With r2SCAN, we obtain for MgPtMoO<sub>6</sub> (P2<sub>1</sub>/m, #11) a density of 6.23 g/cc, a decomposition energy (negative if stable) of 70 meV atom⁻¹ and a cohesive energy of the solid of 5.14 eV per atom.
Calculations on RbK₂LiGe₃Si (Pmn2₁, #31) with r2SCAN yield a density of 2.81 g/cc, a decomposition energy (negative if stable) of 27 meV atom⁻¹ and a cohesive energy of the solid of 2.80 eV per atom.
Calculations on Ru<sub>2</sub>Ag<sub>3</sub>As<sub>5</sub> (Cmc2<sub>1</sub>, #36) with r²SCAN+rVV10 yield a density of 8.67 g/cc, a decomposition energy (negative if stable) of 54 meV atom⁻¹, a cohesive energy of the solid of 4.05 eV per atom and a total DOS at the Fermi energy of 0.15 per eV per atom.
Calculations on K<sub>2</sub>LiTa<sub>3</sub>O<sub>9</sub> (Pbam, #55) with r2SCAN yield a density of 6.78 g/cc and a cohesive energy of the solid of 6.39 eV per atom.
Calculations on Nb<sub>2</sub>Fe (Cmcm, #63) with r2SCAN yield a density of 8.44 g/cc, a decomposition energy (negative if stable) of 104 meV atom⁻¹, a cohesive energy of the solid of 5.76 eV per atom and a total DOS at the Fermi energy of 0.92 per eV per atom.
With r²SCAN+U, we obtain for CrRuTcO3F6 (P3c1) a density of 4.75 g/cc and a decomposition energy (negative if stable) of -6 meV atom⁻¹.
With r²SCAN+U, we obtain for Cu<sub>3</sub>Al<sub>2</sub>CrO<sub>6</sub> (C2/m, #12) a density of 5.30 g/cc and a decomposition energy (negative if stable) of 6 meV atom⁻¹.
With r2SCAN, we obtain for SrZrAs2 (R-3m) a density of 5.46 g/cc, a decomposition energy (negative if stable) of -69 meV atom⁻¹, a cohesive energy of the solid of 4.69 eV per atom and a total DOS at the Fermi energy of 0.11 per eV per atom.
With r2SCAN, we obtain for Sr<sub>2</sub>Lu<sub>2</sub>O<sub>5</sub> (Pbam, #55) a density of 7.51 g/cc.
Calculations on Ti<sub>5</sub>Ge (Cmmm, #65) with r2SCAN yield a density of 5.11 g/cc, a decomposition energy (negative if stable) of 56 meV atom⁻¹, a cohesive energy of the solid of 4.83 eV per atom and a total DOS at the Fermi energy of 1.15 per eV per atom.
Calculations on Mg<sub>2</sub>Al<sub>2</sub>O<sub>5</sub> (P-1, #2) with r2SCAN yield a density of 3.64 g/cc, a decomposition energy (negative if stable) of 50 meV atom⁻¹ and a cohesive energy of the solid of 5.90 eV per atom.
With r2SCAN, we obtain for LiMn<sub>2</sub>SbN (P4/mmm, #123) a density of 5.98 g/cc, a decomposition energy (negative if stable) of 36 meV atom⁻¹, a cohesive energy of the solid of 3.58 eV per atom and a total DOS at the Fermi energy of 0.30 per eV per atom.